Calculated properties

r²SCAN gives BeCN₂ (R3m, no. 160) a formation energy per atom of -0.47 eV/atom. HSEsol predicts that CdMg₂BaTe₄ (I4̄2m, no. 121) has a volume of 33.2 Å³/atom. r²SCAN predicts that IrMgF₇ (Imma, no. 74) has a formation energy per atom of -2.37 eV/atom. r2SCAN+rVV10 gives Mg2SnS4 (I-4) a mass density of 2.90 g/cm³, an energy above the convex hull of competing phases of 92 meV/atom and a cohesive energy Ec of 3.86 eV/atom. Measurements on Mg2SnS4 (orthorhombic, Pnma) find a density of 3.237 g/cm³ (single crystal, calculated from X-ray cell). PBE gives Sc2RuIn (Fm-3m) a formation energy per atom of -0.44 eV/atom. r2SCAN+U predicts that VFeSb₂O₈ (P2, no. 3) (remark: the magnetic order is undecided) has a largest atomic magnetic moment of 3.92 Bohr magnetons, a spontaneous magnetization of 0.27 T and a magnetic energy difference ΔE = E_other − EFM (lowest-energy other order) of -92 meV per magnetic atom. HSEsol predicts that cubic perovskite SnBaO₃ has a formation energy per atom of -2.37 eV/atom. r²SCAN predicts that Cr₂HgSe₄ (Imma, no. 74) has a formation energy per atom of -0.64 eV/atom. r²SCAN gives TiTaNb (P4/nmm) a volume of 17.9 Å³/atom. r2SCANh gives TaSr₂O₃N (I4mm, no. 107) a formation energy per atom of -2.73 eV/atom. r2SCAN+rVV10 predicts that VLiO₃ (C2/m, no. 12) has a mass density of 2.67 g/cm³ and a cohesive energy Ec of 5.55 eV/atom. In the lab, VLiO3 (monoclinic, C2/c) shows a density of 3.0005 g/cm³. r2SCANh gives AcLa₃N₂Te₃ (Cm, no. 8) a formation energy per atom of -1.89 eV/atom. r²SCAN gives AuLiSb (F4̄3m, no. 216) a volume of 21.1 Å³/atom. r²SCAN predicts that Li3NbSiN4 (I-4) has a mass density of 3.22 g/cm³, an energy above the convex hull of competing phases of 82 meV/atom and a cohesive energy Ec of 4.93 eV/atom. r2SCAN+rVV10 predicts that K3Tl2Bi3 (Cmcm) has a magnetic moment of 0.00 Bohr magnetons per atom. r²SCAN gives GaBaF₅ (P2₁2₁2₁, no. 19) a magnetic moment of 0.00 Bohr magnetons per atom.